Relaxed structures from a DFT study of Si on As's site at the Al core of the 30° Shockley partial in AlAs (F-43m)

They can include metastable forms and reference structures, such as a clean host or a free molecule. Learned potentials proposed many of the starting structures, and made any amorphous part.

The defect in the dipole's cell (Al288As287Si, net moment 1 μB), relaxed in r2SCAN:
576
Lattice="21.4726 -19.6914 0.9582 20.3661 19.6914 -0.876 0 0 16.0645" pbc="T T T"
As 12.516 9.413 -0.373
Al 14.848 10.235 -0.256
Al 28.767 10.236 -0.313
As 17.217 6.142 -0.204
As 24.184 6.132 -0.172
Al 19.541 6.953 -0.171
Al 26.493 6.952 -0.225
As 19.513 9.41 -0.187
As 26.463 9.407 -0.233
Al 21.833 10.224 -0.181
As 14.875 12.699 -0.236
Al 17.206 13.511 -0.158
Al 24.147 13.5 -0.178
As 21.943 2.854 -0.089
Al 17.287 3.688 -0.137
Al 24.252 3.675 -0.112
As 21.835 12.683 -0.148
As 17.277 15.973 -0.071
As 24.172 15.959 -0.102
Al 15.24 0.417 0.039
Al 22.069 0.398 0.033
Al 19.607 16.806 -0.046
As 12.995 -0.46 0.126
Al 26.899 -2.871 0.228
Al 13.016 -2.923 0.28
As 29.344 -6.95 0.38
As 31.688 -3.603 0.387
Al 10.744 -6.308 0.464
Al 31.68 -6.086 0.469
As 10.779 -3.896 0.469
As 8.402 -7.014 0.592
Al 6.103 -2.9 0.71
Al 34.041 -2.834 0.813
As 6.15 -0.427 0.849
Al 3.91 0.446 0.954
As 41.266 -0.42 1.054
Al 38.961 0.411 1.113
As 34.204 -0.378 1.203
As 4.237 2.888 1.204
Al 6.597 3.69 1.271
As 6.655 6.15 1.372
Al 34.541 3.756 1.475
As 34.584 6.203 1.511
As 32.236 3.018 1.636
Al 9.001 6.94 1.553
Al 11.35 10.266 1.61
As 11.441 2.82 1.664
As 13.709 6.137 1.711
Al 29.952 7.007 1.661
As 29.939 9.453 1.676
As 9.597 -0.613 1.756
Al 13.765 3.68 1.785
Al 27.716 3.69 1.843
As 20.707 6.133 1.845
As 27.66 6.149 1.776
Al 23.024 6.948 1.836
Al 16.039 6.957 1.79
As 16.022 9.416 1.764
As 22.992 9.405 1.823
Al 18.349 10.23 1.819
Al 25.305 10.22 1.784
As 25.299 12.676 1.813
As 30.078 -0.433 1.936
As 18.458 2.861 1.894
As 25.417 2.858 1.901
Al 20.776 3.676 1.908
As 18.365 12.691 1.852
Al 20.686 13.51 1.87
Al 23.059 16.805 1.933
As 23.253 -0.423 2.046
Al 25.558 0.401 2.017
As 20.742 15.971 1.954
As 16.308 -0.415 2.102
Al 11.787 0.406 2.054
Al 18.612 0.409 2.058
As 18.756 -16.817 2.201
Al 21.073 -15.986 2.164
As 21.143 -13.526 2.244
As 21.075 -3.692 2.183
Al 16.439 -2.872 2.21
Al 23.393 -2.878 2.189
Al 16.528 -12.687 2.305
Al 23.467 -12.706 2.253
As 16.531 -10.233 2.331
As 23.492 -10.246 2.281
Al 18.846 -9.42 2.284
Al 25.821 -9.43 2.324
As 18.822 -6.963 2.268
As 25.812 -6.97 2.297
Al 14.181 -6.165 2.35
Al 21.14 -6.149 2.251
As 14.14 -3.706 2.308
As 28.095 -3.69 2.275
Al 30.424 -2.844 2.314
Al 32.212 0.662 2.297
Al 28.144 -6.149 2.364
Al 9.565 -3.014 2.396
As 30.497 -10.276 2.467
Al 11.894 -9.45 2.464
As 11.88 -7.002 2.495
As 32.841 -6.949 2.516
Al 7.24 -6.206 2.613
Al 35.183 -6.16 2.723
As 7.256 -3.755 2.667
Al 7.5 0.418 2.735
As 35.24 -3.697 2.808
Al 37.592 -2.889 2.902
As 2.838 -0.421 2.969
Al 0.544 0.421 3.023
As 37.814 -0.431 3.104
Al 35.513 0.374 3.194
As 7.819 2.827 3.264
As 35.664 2.857 3.437
Al 33.431 7 3.539
Al 10.189 3.595 3.605
As 10.182 6.077 3.591
As 12.514 9.415 3.642
Al 31.14 3.822 3.68
As 31.103 6.255 3.665
Al 12.513 6.941 3.695
Al 28.779 10.243 3.701
As 14.945 2.855 3.832
As 28.887 2.859 3.833
As 17.212 6.133 3.812
As 24.191 6.136 3.843
Al 19.538 6.95 3.845
Al 26.5 6.962 3.788
As 19.516 9.409 3.828
As 26.47 9.418 3.782
Al 14.848 10.234 3.762
Al 21.836 10.227 3.834
As 14.87 12.699 3.786
Al 24.163 13.511 3.837
As 21.949 2.858 3.925
Al 17.277 3.676 3.883
Al 24.256 3.677 3.902
As 21.847 12.689 3.866
Al 17.202 13.51 3.862
As 24.22 15.976 3.91
Al 22.099 0.403 4.045
Al 28.994 0.38 3.983
As 17.26 15.971 3.954
Al 19.589 16.803 3.973
As 19.799 -0.419 4.059
As 26.691 -0.424 4.057
Al 15.085 0.408 4.077
As 22.221 -16.81 4.166
Al 17.6 -15.992 4.224
Al 24.552 -15.98 4.177
As 17.606 -3.696 4.214
As 24.574 -3.697 4.216
Al 19.913 -2.874 4.183
As 12.747 -0.428 4.19
As 17.669 -13.528 4.297
As 24.627 -13.521 4.264
Al 19.985 -12.704 4.26
Al 26.962 -12.705 4.329
As 20.002 -10.243 4.289
As 26.997 -10.241 4.346
Al 22.324 -9.426 4.286
As 15.354 -6.973 4.342
As 22.307 -6.967 4.267
Al 17.663 -6.152 4.278
Al 24.634 -6.155 4.292
Al 12.957 -2.882 4.3
Al 26.899 -2.875 4.252
As 13.069 -10.251 4.44
Al 15.376 -9.426 4.351
As 29.346 -6.946 4.399
As 31.705 -3.591 4.386
Al 29.334 -9.422 4.452
Al 10.689 -6.147 4.488
Al 31.679 -6.082 4.49
As 10.645 -3.657 4.5
As 8.395 -6.995 4.608
Al 6.175 -2.897 4.72
Al 34.083 -2.862 4.824
As 6.435 -0.431 4.814
Al 4.092 0.415 4.939
Al 32.281 0.662 4.896
As 41.213 -0.423 5.088
As 34.422 -0.446 5.242
Al 38.919 0.413 5.153
As 4.267 2.872 5.21
Al 6.615 3.68 5.269
As 6.664 6.143 5.376
Al 34.57 3.759 5.469
As 34.595 6.206 5.527
Al 9.006 6.939 5.563
Al 11.349 10.269 5.626
As 11.396 2.789 5.705
As 32.285 2.995 5.659
As 13.697 6.117 5.728
Al 29.95 7.012 5.691
As 29.937 9.456 5.699
Al 13.741 3.654 5.809
Al 27.715 3.689 5.823
As 27.658 6.149 5.788
Al 16.031 6.945 5.805
Al 23.024 6.948 5.849
As 16.02 9.406 5.778
As 22.991 9.404 5.838
Al 18.348 10.224 5.833
Al 25.304 10.217 5.8
As 25.293 12.671 5.835
As 18.463 2.862 5.907
As 25.416 2.858 5.915
Al 20.779 3.677 5.921
As 20.708 6.134 5.859
As 18.368 12.685 5.864
Al 20.69 13.508 5.881
Al 23.067 16.81 5.932
As 30.283 -0.364 5.983
Al 18.624 0.409 6.04
As 20.751 15.97 5.957
As 16.327 -0.422 6.055
As 23.244 -0.423 6.077
Al 25.546 0.4 6.052
As 18.746 -16.815 6.218
Al 21.065 -15.983 6.182
As 21.076 -3.692 6.204
Al 16.439 -2.877 6.21
Al 23.394 -2.879 6.206
As 21.14 -13.523 6.26
Al 16.535 -12.683 6.32
Al 23.463 -12.697 6.27
As 23.493 -10.237 6.297
Al 18.848 -9.418 6.303
Al 25.824 -9.421 6.344
As 18.822 -6.961 6.29
As 25.823 -6.959 6.314
Al 14.185 -6.17 6.349
Al 21.14 -6.149 6.27
As 14.14 -3.714 6.285
As 28.124 -3.668 6.287
Al 30.459 -2.805 6.326
Al 11.657 0.391 6.272
As 16.534 -10.229 6.352
Al 11.893 -9.453 6.447
As 11.882 -7.007 6.442
Al 28.157 -6.133 6.387
As 30.498 -10.276 6.483
As 32.837 -6.945 6.534
Al 7.235 -6.217 6.64
Al 9.537 -3.011 6.633
As 7.232 -3.771 6.721
Al 35.18 -6.163 6.751
As 35.23 -3.699 6.851
Al 37.58 -2.885 6.932
As 2.87 -0.414 6.916
Al 0.572 0.421 6.996
Al 7.367 0.442 6.957
As 37.776 -0.423 7.166
As 9.54 -0.605 7.255
Al 35.484 0.44 7.269
As 7.78 2.86 7.301
As 35.67 2.896 7.463
Al 33.429 7.01 7.549
Al 10.166 3.612 7.635
As 10.174 6.088 7.609
Al 31.124 3.756 7.668
As 31.118 6.207 7.676
Al 12.51 6.941 7.708
As 12.516 9.41 7.652
Al 28.767 10.236 7.718
As 14.966 2.858 7.845
As 28.857 2.893 7.842
As 17.217 6.142 7.828
Al 26.493 6.951 7.802
As 19.513 9.41 7.845
As 26.463 9.406 7.798
Al 14.85 10.229 7.776
As 14.879 12.691 7.801
Al 29.055 0.448 7.947
As 21.944 2.855 7.942
Al 17.286 3.688 7.895
Al 24.254 3.675 7.916
As 24.184 6.132 7.859
Al 19.54 6.953 7.861
Al 21.832 10.225 7.85
As 21.834 12.683 7.884
Al 17.209 13.507 7.874
Al 24.147 13.5 7.854
As 24.172 15.959 7.93
As 17.288 15.968 7.957
Al 19.615 16.804 7.983
As 19.761 -0.416 8.081
As 26.754 -0.414 8.055
Al 15.239 0.417 8.071
Al 22.071 0.399 8.065
As 22.23 -16.81 8.172
Al 17.616 -15.984 8.247
Al 24.562 -15.982 8.181
As 17.59 -3.689 8.232
As 24.584 -3.689 8.227
Al 19.902 -2.871 8.199
As 12.994 -0.46 8.158
As 17.674 -13.522 8.315
As 24.631 -13.523 8.271
Al 19.989 -12.701 8.278
Al 26.967 -12.714 8.339
As 20.007 -10.241 8.306
Al 22.328 -9.423 8.304
As 22.314 -6.964 8.283
Al 17.653 -6.147 8.295
Al 24.64 -6.148 8.309
Al 13.015 -2.923 8.312
Al 26.913 -2.873 8.266
As 26.998 -10.248 8.361
Al 15.366 -9.421 8.367
As 15.339 -6.965 8.361
As 29.344 -6.949 8.42
As 31.677 -3.593 8.4
As 13.049 -10.228 8.456
Al 29.334 -9.424 8.47
Al 10.743 -6.307 8.496
Al 31.678 -6.082 8.519
As 10.779 -3.896 8.502
As 8.401 -7.014 8.624
Al 6.103 -2.899 8.742
Al 34.037 -2.868 8.862
As 6.15 -0.427 8.881
Al 3.91 0.445 8.987
As 41.281 -0.423 9.092
As 34.255 -0.402 9.238
Al 38.983 0.411 9.155
As 4.236 2.888 9.236
Al 6.596 3.689 9.303
As 6.654 6.148 9.404
Al 34.575 3.765 9.5
As 34.589 6.209 9.54
Al 9 6.939 9.586
Al 11.351 10.264 9.636
As 11.44 2.82 9.696
As 32.258 3.036 9.696
As 13.707 6.138 9.741
Al 29.95 7.011 9.689
As 29.938 9.455 9.709
As 9.597 -0.613 9.788
Al 13.764 3.681 9.817
As 27.658 6.151 9.805
Al 16.038 6.957 9.823
As 16.021 9.416 9.799
Al 25.304 10.221 9.814
As 25.298 12.677 9.845
As 18.457 2.862 9.926
As 25.414 2.858 9.929
Al 20.775 3.677 9.938
Al 27.709 3.693 9.861
As 20.706 6.134 9.876
Al 23.022 6.949 9.866
As 22.991 9.406 9.855
Al 18.348 10.23 9.852
As 18.364 12.69 9.886
Al 20.686 13.509 9.903
As 30.108 -0.429 10.015
Al 25.565 0.4 10.045
As 20.743 15.97 9.988
Al 23.06 16.804 9.966
As 16.306 -0.415 10.134
As 23.258 -0.423 10.075
Al 11.787 0.406 10.086
Al 18.61 0.409 10.088
Al 32.251 0.659 10.147
As 18.765 -16.816 10.233
Al 21.08 -15.984 10.197
As 21.08 -3.691 10.213
Al 16.439 -2.871 10.242
Al 23.4 -2.879 10.218
As 21.145 -13.524 10.276
Al 16.535 -12.684 10.336
Al 23.469 -12.704 10.285
As 23.493 -10.244 10.313
Al 18.848 -9.418 10.316
As 18.824 -6.962 10.299
As 25.817 -6.966 10.329
Al 21.142 -6.148 10.283
As 14.14 -3.706 10.34
As 28.109 -3.678 10.298
As 16.533 -10.23 10.362
Al 25.822 -9.427 10.359
Al 14.181 -6.165 10.382
Al 28.15 -6.139 10.41
Al 9.564 -3.014 10.428
Al 30.471 -2.871 10.413
As 30.497 -10.279 10.502
Al 11.893 -9.449 10.495
As 11.88 -7.002 10.528
As 32.839 -6.964 10.55
Al 7.239 -6.205 10.644
As 7.255 -3.754 10.699
Al 35.174 -6.161 10.754
As 35.257 -3.701 10.846
Al 7.5 0.418 10.768
Al 37.597 -2.901 10.928
As 2.843 -0.422 11.004
As 37.821 -0.438 11.139
Al 0.55 0.419 11.062
Al 35.54 0.401 11.226
As 7.819 2.826 11.296
As 35.684 2.873 11.468
Al 10.189 3.595 11.637
As 10.182 6.077 11.623
Al 33.435 7.001 11.57
Al 31.106 3.837 11.711
As 31.102 6.263 11.695
Al 12.512 6.943 11.727
As 12.512 9.415 11.674
Al 28.777 10.247 11.731
As 17.211 6.134 11.846
Al 26.496 6.964 11.817
As 26.469 9.419 11.813
Al 14.843 10.239 11.795
As 14.864 12.703 11.82
As 14.944 2.857 11.865
As 28.863 2.876 11.866
Al 17.276 3.677 11.916
Al 24.251 3.679 11.93
As 24.189 6.137 11.873
Al 19.537 6.95 11.878
As 19.514 9.409 11.861
Al 21.834 10.227 11.867
As 21.846 12.689 11.9
Al 17.196 13.51 11.895
Al 24.162 13.51 11.87
As 24.219 15.975 11.944
Al 28.971 0.407 12.027
As 21.946 2.857 11.955
As 17.26 15.972 11.987
Al 19.589 16.8 12.007
As 19.796 -0.419 12.088
As 26.686 -0.429 12.087
Al 15.085 0.41 12.109
Al 22.095 0.402 12.071
As 22.223 -16.811 12.2
Al 24.553 -15.982 12.21
As 17.608 -3.696 12.246
As 24.577 -3.696 12.247
Al 19.915 -2.875 12.213
As 12.747 -0.428 12.223
Al 17.622 -15.984 12.257
As 17.673 -13.522 12.33
As 24.625 -13.524 12.297
Al 19.989 -12.701 12.293
As 20.003 -10.241 12.322
Al 22.325 -9.424 12.318
As 22.307 -6.966 12.299
Al 17.663 -6.152 12.31
Al 24.635 -6.154 12.324
Al 12.957 -2.882 12.333
Al 26.909 -2.886 12.281
Al 26.959 -12.709 12.361
As 26.992 -10.248 12.378
Al 15.376 -9.426 12.383
As 15.354 -6.973 12.373
As 29.35 -6.959 12.43
Si 31.708 -3.597 12.415
As 13.069 -10.25 12.472
Al 29.326 -9.421 12.483
Al 10.688 -6.147 12.52
Al 31.679 -6.031 12.519
As 10.645 -3.656 12.533
As 8.394 -6.992 12.64
Al 6.175 -2.898 12.753
Al 34.012 -2.891 12.842
As 6.436 -0.432 12.848
Al 4.095 0.414 12.974
As 41.211 -0.425 13.122
Al 32.233 0.652 13.128
As 34.389 -0.435 13.227
Al 38.917 0.413 13.191
As 4.267 2.871 13.244
Al 6.615 3.679 13.302
As 6.664 6.141 13.408
Al 34.58 3.759 13.499
As 34.59 6.205 13.559
Al 9.005 6.94 13.595
As 11.397 2.79 13.738
As 32.272 3.015 13.675
Al 29.943 7.02 13.723
As 29.935 9.462 13.728
Al 11.35 10.27 13.662
Al 13.741 3.656 13.843
As 13.695 6.12 13.762
As 27.652 6.157 13.82
Al 16.03 6.947 13.839
As 16.018 9.409 13.811
Al 25.303 10.216 13.833
As 18.463 2.861 13.939
As 25.404 2.859 13.945
Al 27.696 3.7 13.865
As 20.708 6.133 13.892
Al 23.024 6.947 13.882
As 22.991 9.404 13.871
Al 18.346 10.226 13.866
As 18.365 12.687 13.897
As 25.293 12.671 13.867
Al 20.687 13.508 13.914
As 30.217 -0.387 14.024
Al 20.78 3.677 13.953
As 20.747 15.97 13.993
Al 23.065 16.809 13.967
As 16.326 -0.422 14.087
As 23.231 -0.426 14.103
Al 18.624 0.408 14.072
Al 25.527 0.4 14.076
Al 21.067 -15.983 14.217
As 21.075 -3.693 14.236
Al 16.439 -2.877 14.241
Al 23.393 -2.881 14.237
As 18.748 -16.815 14.255
As 21.139 -13.523 14.294
Al 23.463 -12.698 14.303
As 23.491 -10.239 14.33
Al 18.847 -9.419 14.336
As 18.821 -6.963 14.322
As 25.82 -6.961 14.346
Al 21.139 -6.15 14.302
As 14.141 -3.714 14.317
As 28.11 -3.667 14.331
Al 30.473 -2.858 14.32
Al 11.658 0.392 14.305
Al 16.534 -12.685 14.354
As 16.532 -10.231 14.384
Al 25.822 -9.423 14.374
Al 14.185 -6.17 14.382
Al 28.155 -6.132 14.404
As 30.499 -10.278 14.513
Al 11.893 -9.453 14.479
As 11.882 -7.007 14.474
As 32.837 -6.957 14.561
Al 7.234 -6.217 14.673
Al 9.537 -3.01 14.666
Al 35.166 -6.147 14.781
As 7.232 -3.771 14.754
As 35.229 -3.679 14.872
As 2.869 -0.415 14.949
Al 37.571 -2.885 14.964
Al 0.57 0.42 15.029
Al 7.368 0.442 14.991
As 37.74 -0.417 15.184
As 9.54 -0.604 15.288
Al 35.439 0.452 15.305
As 7.781 2.861 15.334
As 35.659 2.903 15.501
As 10.174 6.089 15.642
Al 33.426 7.008 15.587
Al 10.166 3.613 15.668
Al 31.104 3.763 15.712
As 31.111 6.213 15.7
Al 12.51 6.943 15.745
As 14.967 2.858 15.878
As 28.84 2.895 15.875
Al 29.006 0.448 15.984
As 19.759 -0.417 16.113
As 26.716 -0.416 16.078
As 22.23 -16.811 16.207
Al 24.561 -15.983 16.214
Al 19.901 -2.872 16.23
Al 17.608 -15.983 16.281
As 17.67 -13.522 16.349
As 24.63 -13.524 16.304
Al 19.986 -12.702 16.311
As 20.004 -10.242 16.339
Al 22.325 -9.424 16.336
As 22.31 -6.966 16.315
Al 24.636 -6.151 16.337
Al 17.652 -6.148 16.328
As 17.589 -3.69 16.264
As 24.574 -3.692 16.266
Al 26.967 -12.715 16.37
As 26.998 -10.249 16.391
Al 15.364 -9.422 16.4
As 15.338 -6.966 16.393
As 13.048 -10.23 16.489
Al 29.333 -9.424 16.495
